ordered Hg0.4Cd0.4Zn0.2Se (I-4m2, no. 119), Se antisite on the Cd site / the study of a defect in DD-RSH-CAM (in r2SCAN+rVV10's lattice) / donor level below the CBM (DD-RSH-CAM): 0.62 eV / depth of the deepest CTL from the closest band edge (DD-RSH-CAM functional): 0.49 eV